First-principles data

| Crystal | Case | Method | Remark | Result |
|---|---|---|---|---|
| TaC on an AlN (10-10) substrate | - | DFT (r2SCAN) | - | interface energy 2.58 J/m2 |
| I4/mmm K2MgH4 (001)/Fm-3m CsH (100) interface | - | r²SCAN+rVV10 | - | work of interfacial separation 0.16 J/m2; smallest cross-interface atomic separation 3.01 Å; interface dipole 0.31 eV |
| Ga in place of Si at the interface of WSi2(110) on Si(001) | 1.12×10¹⁴ per cm² | DFT (r2SCAN) | an idealized interface; this method failed its lab check | electron barrier height 0.55 eV; valence-band Schottky barrier 0.23 eV |
| P42/m La2Pd2O5 (100)/Pnnm OsSb2 (010) stack | - | r²SCAN+rVV10 with HSE06 band edges | - | VBO (La2Pd2O5 − OsSb2) -1.40 eV; CBO (La2Pd2O5 − OsSb2) 0.57 eV |
| HfO2 (210) (polar orthorhombic hafnia type) covered by Rh (001) | - | r²SCAN+rVV10 with HSE06 band edges | - | E_c − E_F at the interface 2.84 eV |
| Pm-3m ZrRh3 (110)/Pm-3m TiRe (110) interface | - | r²SCAN+rVV10 | - | work of interfacial separation 5.11 J/m2; smallest cross-interface atomic separation 2.40 Å; contact potential difference Φ(ZrRh3) − Φ(TiRe) -0.32 eV |
| R-3c Al2O3 (0001)/R-3 Te4O9 (0001) stack | - | r²SCAN+rVV10 with HSE06 band edges | - | VBO (Al2O3 − Te4O9) 0.56 eV; CBO (Al2O3 − Te4O9) 5.13 eV |
| Fd-3m Ge (110)/F-43m SiGe (110) interface, fit 2 | - | r²SCAN+rVV10 | - | work of separation (WoS) 2.24 J/m2; min. cross-interface atomic distance 2.42 Å; interface dipole -0.08 eV |